Calculated properties

Within PBEsol ΔSCF on r2SCAN+rVV10 geometries, a Sb atom (bonded to 3 Cu of the surface) of reacted SbBr3 (split into Sb (on Cu) and 3 × Br (on Cu)) on clean (111) surface of copper (1.14 nm⁻² coverage) (remark: its lab check passed, but had no case like this; its calibration, in a metal, may not carry over; other products may be lower) is found to have a Sb 3d5/2 binding energy (referenced to the Fermi level, calibrated to one measured line) of 527.17 eV.

Within r²SCAN, a Zn atom (bonded to 4 O; to 5 O without the defect; 3.83 Å from the defect) at an O vacancy holding two H (charge +2; as one H on metal and a hydroxyl; the missing O was bonded to 2 In and 2 Zn; nearest metals In at 2.1 Å, In at 2.1 Å, Zn at 2.2 Å, Zn at 2.5 Å and Ga at 3.4 Å) in amorphous InGaZnO4 (cooled at 3 K/ps) (remark: such values missed their lab check; a learned potential made the glass) is found to have a C_Q(⁶⁷Zn) of 32.8 MHz and an EFG asymmetry parameter η of 0.19.

Ir on Hf's site in monoclinic HfO2 (P21/c) (charge +2, spin 3/2, about C1 symmetry) was studied in DD-PBE0 on HSE06 geometries (remark: the ground state is unsure), where its total spin population on the Hf atoms equals 0.02 electrons, its total spin population on the Ir atoms equals 1.62 electrons and its total spin population on the O atoms equals 1.35 electrons.

Tl-doped Si3Ge (P-4m2, 1.5×10²¹ cm⁻³, 4.17% of Si sites substituted) (chemically ordered alloy, neutral supercell dopants, site coordinated by 2 Si + 2 Ge, host r2SCAN lattice constants, mm2 site symmetry, SOC neglected) was studied in LAK on r2SCAN geometries (remark: the same calculation in HSE06 missed its lab check; another form is close in energy, and other methods may prefer it), where its calculated change in the gap between the host-like VBM and CBM on doping equals -0.291 eV.

the gas-phase insertion WO2Cl2 + SiHCl → WO2(SiHCl2)Cl was studied in CCSD(T)//ωB97X-D3(BJ) (remark: the same calculation in ωB97M-V missed its lab check on transition metals' reaction enthalpies), where its Δ_rH(298 K) equals -159.8 kJ mol⁻¹.

An Al atom (bonded to 4 O at 1.79 to 2.11 Å and 1 N at 1.84 Å; bonded to the added N; 3.6 Å into the amorphous Al2O3 from the interface) at an O vacancy with added N (charge -1; 5.4 Å into the amorphous Al2O3 from the interface) in a stack of a-Al2O3 on a-InGa3Zn2O8 was studied in HSE06 ΔSCF (remark: atoms' shifts narrowly missed their lab check; one small model of the interface; includes a wider rearrangement of the stack; the frozen core made Al's shifts 12% off in test molecules), where its Al 2p binding energy shift with respect to the same atom without the defect equals -0.50 eV.

A N–Si defect pair (N_O–Si_Al) in θ-alumina (minimum-energy configuration at every charge state) was studied in HSE06 (remark: its two charges lie on unlike sites or axes; not checked against measurements), where its (+/0) donor level above the valence band equals 1.66 eV, its pressure coefficient of ε(+1/0) − E_V equals -6 meV/GPa and its d[E_C − ε(+1/0)]/dP equals 51 meV/GPa.

A Li–Si defect pair (Li_Al–Si_Al) in w-aluminum nitride (charge 0, spin 1/2, about C1 symmetry, nucleus: Al with 4 N at 1.86 to 1.92 Å, 1.88 Å from the atom with the most spin) was studied in DD-PBE0 on HSE06 geometries, where its quadrupole coupling constant C_Q(²⁷Al) equals -4.59 MHz and its net spin within the atom's Voronoi cell equals -0.001 electrons.

the gas-phase ligand exchange RhCl(CO)2 + BBr3 → RhBr(CO)2 + BBr2Cl was studied in ωB97X-D3(BJ), where its ΔS of reaction at 1 bar and 298 K equals 7.6 J/(mol K) and its ΔZPE_rxn equals 0.6 kJ mol⁻¹.

Within harmonic transition-state theory on RPBE//rev-vdW-DF2, the dissociation of adsorbed RhF6 into adsorbed RhF5 and F on H-precovered Rh(111) (9.9 H atoms per nm²) (supercell area of 1.01 nm²) (remark: any barrier to entering the layer is left out; may be too fast, as any rise to the separated fragments isn't counted) is found to have a base-10 logarithm of the reaction probability per incident gas molecule at 300 °C, if not blocked by the layer of 0.0.

Within HSE06, the Mg–vacancy pair (Mg_C–V_C) in cubic carbon (Fd-3m, #227) (minimum-energy configuration at every charge state) (remark: the spin is unsure) is found to have a defect level E(-1/-2) − E_v, hydrostatic strain with ΔV/V₀ = -1.5% of 3.131 eV, a defect level E(-1/-2) − E_v, hydrostatic strain with ΔV/V₀ = +1.5% of 3.109 eV, a (-1/-2) transition level above the valence band maximum under -2% biaxial (001) in-plane strain, for the lowest-energy orientation of 3.192 eV, a (-1/-2) transition level above the valence band maximum under +2% biaxial (001) in-plane strain, for the lowest-energy orientation of 3.003 eV, a CTL (-1/-2) from the valence band edge at -1% strain, [110] uniaxial loading, most favourable orientation of 3.048 eV and a CTL (-1/-2) from the valence band edge at +1% strain, [110] uniaxial loading, most favourable orientation of 3.092 eV.

Within HSE06 on r2SCAN geometries, an O atom (bonded to 1 In and 3 Ga; 3.93 Å from the defect) at interstitial H (charge +1; as a hydroxyl; nearest metals Ga at 2.5 Å, In at 2.6 Å, Ga at 2.6 Å, Ga at 2.7 Å and In at 2.8 Å) in amorphous oxide of In and Ga in the atomic ratio 1:1 (remark: such values missed their lab check; a learned potential made the glass; includes a lasting rearrangement of the glass) is found to have an electric quadrupole coupling constant C_Q of the O-17 nucleus of 3.07 MHz.

the reaction Ni(iPr-amd)2(g) + 2 SiH3N(CH3)2(g) → NiSi2(s) + 7 C2H4(g) + 6 HCN(g) + 9 H2(g) (iPr-amd: N,N'-diisopropylacetamidinate) was studied in RPBE//rev-vdW-DF2 (remark: this method missed its lab check, putting depositions too far uphill), where its electronic energy change of the reaction, ΔE equals 12.43 eV, its free energy change of the reaction at 200 °C, 1 bar of each gas equals -3.15 eV, its free energy change of the reaction at 300 °C, 1 bar of each gas equals -5.88 eV and its free energy change of the reaction at 400 °C, 1 bar of each gas equals -8.61 eV.

An In atom (with a share of the trapped electrons; neighbours O at 2.07, 2.15, 2.23 and 2.62 Å; H at 2.18 Å; nearest metal In at 2.97 Å; 1.72 Å from the defect) at an O vacancy holding one H (charge -1; as H on metal; the missing O was bonded to 4 In; nearest metals In at 1.7 Å, In at 2.4 Å, In at 2.4 Å, In at 2.8 Å and Zn at 3.4 Å) in amorphous oxide of In and Zn in the atomic ratio 5:1 was studied in r²SCAN (remark: not checked against measurements; a learned potential made the glass; metals trap two of the electrons, and in HSE06 such forms are almost never as stable as charge +1; without the cell's charged background, about 0.2 eV higher per unit of positive charge; with the core hole its sign may differ), where its initial-state In 1s core-level shift (CLS) from the mean In binding energy in the defect-free film equals 0.38 eV and its initial-state contribution to the In 1s binding energy shift, referenced to the same atom with no defect present equals 0.55 eV.

The band of the rock of CH3 bonded to Si (mixed with the antisymmetric Si-C stretch of CH3 bonded to Si; the 2nd highest in wavenumber of 3 such; 2 modes per cell) at the reacting site after the step SiMe3(NMe2) → SiMe3* + NMe2* on clean (111) surface of aluminum (1.1 nm² surface cell) was studied in rev-vdW-DF2 (remark: such values missed their lab check in r2SCAN+rVV10; the product may have lower forms), where its harmonic band position averaged over modes with intensities as weights equals 708 cm-1.

RhAl (CsCl prototype), Σ3 (112)[1-10] symmetric tilt grain boundary, Cl on Rh site (1 solute atom per 0.87 nm²) was studied in RPBE (remark: not checked against measurements), where its min E_seg vs. substitutional solute in bulk RhAl (E_seg < 0: segregation favored) equals -1.25 eV.

Within r²SCAN, wurtzite Al0.75Sc0.25N with substitutional Si (4.17% of cations) and substitutional C (4.17% of anions) (no applied stress, one quasirandom Al34Sc12Si2C2N46 supercell, single-domain homogeneous reversal by way of the h-BN-type structure) (remark: the same calculation in r2SCAN+rVV10 missed its lab check; real films switch at far lower fields) is found to have an intrinsic E_c from the steepest slope of the path (forward) of 18.1 MV/cm and an intrinsic coercive field for backward switching, from the steepest slope of the energy path of 17.3 MV/cm.

Within r2SCAN ΔSCF, an added N atom (bonded to 3 Ti at 2.13 to 2.17 Å and 2 Zr at 2.17 to 2.27 Å; 1.4 Å outside the electrode's outer plane that the polarization points towards) at interstitial N (1.4 Å outside the electrode's outer plane that the polarization points towards) in a stack of orthorhombic Hf0.5Zr0.5O2 between TiN(111) electrodes (remark: atoms' shifts narrowly missed their lab check; one small model of the interface; the stack's own moments are left out) is found to have a N 1s BE (vs. E_F, calibrated to one measured line) of 396.96 eV and a N 1s XPS chemical shift from the mean line of the electrode interior in the defect-free stack of -0.11 eV.

The reaction Cl* + H* → HCl(g) (recombinative desorption) at an adatom and the nearest rest atom (N-H and In-Cl) on otherwise H-passivated InN(0001) slab with the 2×2 N-adatom structure (1.30 nm² supercell) was studied in r2SCAN+rVV10 (remark: a structure isn't fully relaxed), where its zero-point correction to ΔE_rxn, to the separated products equals -0.15 eV.

Nb on W's site next to a vacancy of W in 2H-WS2 (P63/mmc) (2H polytype, at the measured lattice, charge -1) was studied in r²SCAN (remark: such values missed their lab check, which had only other elements), where its mean S 2p BE shift vs. defect-free bulk in the initial-state approximation (2 atoms 3.7 Å from the defect centre, higher-valued of 2 groups at this distance) equals -0.67 eV, its initial-state W 4f core-level binding energy shift relative to the pristine crystal for an atom 4.1 Å from the defect center equals -0.10 eV, its initial-state W 4f BE shift vs. pristine bulk (one atom at 4.2 Å from the defect center, lower-valued of 2 distinct environments there) equals -0.41 eV, its initial-state W 4f core-level binding energy shift relative to the pristine crystal for an atom 4.2 Å from the defect center (higher value of 2 inequivalent site types at that distance) equals -0.11 eV, its initial-state W 4f BE shift vs. pristine bulk (one atom at 4.7 Å from the defect center, lower-valued of 2 distinct environments there) equals -0.43 eV and its initial-state W 4f core-level binding energy shift relative to the pristine crystal for an atom 4.7 Å from the defect center (higher value of 2 inequivalent site types at that distance) equals -0.12 eV.

Within HSE06 + transition-state theory with a kT/h prefactor, threefold-coordinated Si with back bonds to one Ge, one O and one Si near the interface of HfO2/SiO2 on Si-strained Si0.75Ge0.25(001) (0.6 Å into the Si0.75Ge0.25 from interface 1, the upper (001) face of Si0.75Ge0.25 against SiO2, total charge -1, reaction: Si-H → bare Si + H in a nearby bond) (remark: one path at one site in one model; the bonds that change differ from those named; this method missed its lab check) is found to have a log10 of the backward rate constant in s⁻¹, including ZPE correction, at 125 °C of 7.4 and a log10 of the backward rate constant in s⁻¹, including ZPE correction, at 400 °C of 9.9.

SiH3(NMe2) adsorbed on Ge(100)-(2×1), with one SH and one H on each dimer, and every SH on the same side of the row (molecular adsorption, coverage 0.78 nm⁻²) was studied in r2SCAN+rVV10 (remark: at best metastable, as a reacted form is lower in r2SCAN+rVV10), where its deformation energy of the surface equals 0.02 eV, its distortion energy of the adsorbate, E_dist,ads equals 0.01 eV, its E_int between the deformed adsorbate and surface equals -0.46 eV and its E_c^nl contribution to E_ads equals -0.30 eV.

The reaction Se-Se + H2O → Se-OH + H-Se of one molecule with one Se-Se bond in amorphous As2Se3 (at one 2.46 Å bond picked for a low transition state, with the attacked Se bonded to 1 As and 1 Se, and the leaving Se to 1 As and 1 Se at an angle of 80° to the bond, in the product) was studied in r2SCAN+rVV10 (remark: a learned potential made the glass), where its q_Bader(attacked Se) equals 0.22 e, its net Bader charge on the departing Se equals -0.09 e, its net Bader charge on the reacting molecule's O equals -1.11 e and its q_Bader(transferred H) equals -0.02 e.

Within PBEsol, a 3-atom Re nanocluster on W(110) with O occupying threefold hollows in a (2×1) superstructure at 50% of a monolayer (lowest-energy isomer located, incl. any surface reaction) (remark: the same calculation in r2SCAN+rVV10 missed its lab check; it reacts with the surface, and a lower structure may well be missing) is found to have an energy per atom to break the cluster up completely into isolated adatoms on the surface of 1.43 eV, an E_form per atom (vs. bulk metal) of 1.65 eV and an average energy per atom needed to remove all atoms of the cluster from the surface to vacuum as free atoms of 7.14 eV.

Within B3LYP-D4/C-PCM, GeH2(OH)-GeH3 as a germanium cluster model, Ge-Ge bond oxidized by H2O2(aq) with NH3(aq) (3 extra explicit H2O, preassociated etchant at 1 mol/L, concerted oxidation) (remark: this method missed its lab check; ωB97M-V's barriers for Ge and SiGe are far above those from measured etch rates) is found to have an increase in Gibbs energy at 25 °C across the pair of points setting the barrier in ωB97M-V of 99.9 kJ mol⁻¹.

Within harmonic transition-state theory on optB88-vdW//rev-vdW-DF2, the reaction Ti(CH3)2Cp2* → Ti(cyclo[CCHCHCHCH])(CH3)2(Cp)* + H* on Si/Ti-terminated C54-TiSi2(131) (axes a < b < c) (remark: the same calculation in rev-vdW-DF2 missed its lab check on barriers; an adsorbate's ring lies on the surface, and has nearly left its metal) is found to have a lg(k_rev/s⁻¹) at 300 °C, site-normalised, unit coverages of 5.8.

The ligand transfer F* + B(CH3)3 → CH3* + BF(CH3)2, which hands CH3 to the added Al atom (originally bonded to 5 F) on α-AlF3(01-12) with one added AlF3 unit (1.92 nm² cell) was studied in rev-vdW-DF2//r2SCAN+rVV10 (remark: not checked against measurements; the product has a lower form), where its net reaction energy including product desorption, relative to the separated reactants equals 0.40 eV and its desorption energy of the volatile product equals 0.49 eV.

Within PBEsol on rescaled r2SCAN geometries, a free-standing 1.84 nm thick (100) film of NbP (I41md) (11 atomic layers, 300 K, current along [010]) (remark: not checked against measurements; functionals differ widely on its moments; very sensitive to the Fermi level) is found to have a ballistic Landauer conductance per width of 4.27 G₀/nm, a ballistic conductance per unit cross-sectional area of 0.181 ×10¹⁵ S/m², a conductance per unit cross section relative to bulk in the ballistic limit of 2.81 and an electrical conductivity normalized to the bulk value for the same constant relaxation time of 1.51.

Within r2SCAN+rVV10, layered hexagonal GaN co-doped with 8.33 cat% Sr and 8.33 cat% Ge, held flat (0 GPa, Ga40Sr4Ge4N48 quasirandom supercell, single configuration) is found to have a mean Bader charge on Ga atoms of 1.67 e, a mean Bader charge on Sr atoms of 1.41 e, a mean Bader charge on Ge atoms of 2.08 e and a mean Bader charge on N atoms of -1.68 e.

hexagonal SiC (4H, P6₃mc) with 3.0×10²¹ Se atoms/cm³ occupying 6.25% of the C positions (charge-neutral periodic doping, hexagonal site bonded to 4 silicon atoms, cell fixed to the undoped r2SCAN lattice, dopant site symmetry 3m, no spin-orbit interaction) was studied in TASK on r2SCAN geometries (remark: not checked against measurements; the structure may be peculiar to so small a cell; another form is close in energy, and other methods may prefer it), where its change in energy with doping of the lowest level arising from valence band edge splitting equals -0.490 eV, its weight of the lowest split VBM level in the spectral function equals 26 %, its shift of the second-lowest VBM sublevel (doped − undoped) equals 0.179 eV and its spectral weight of the second-lowest VBM-derived level equals 70 %.

Within PBEsol, a lone Ag adatom on a coherently strained 2 ML Ag overlayer on Mo(110) (remark: not checked against measurements; probably depends on the cell's size; the added element's arrangement is assumed) is found to have an E_a for hopping along the fast-diffusion direction of 0.257 eV.

Within HSE06 on r2SCAN geometries, an O atom (bonded to 1 In and 2 Ga; 3.76 Å from the defect) at an O vacancy holding one H (charge +1; as H on metal; the missing O was bonded to 1 In and 2 Ga; nearest metals Ga at 2.1 Å, In at 2.5 Å, Ga at 2.6 Å, Ga at 3.2 Å and Ga at 3.4 Å) in non-crystalline In–Ga–Zn oxide with [In]:[Ga]:[Zn] = 1:4:1 (remark: such values missed their lab check; a learned potential made the glass) is found to have an electric quadrupole coupling constant C_Q of the O-17 nucleus of 5.55 MHz.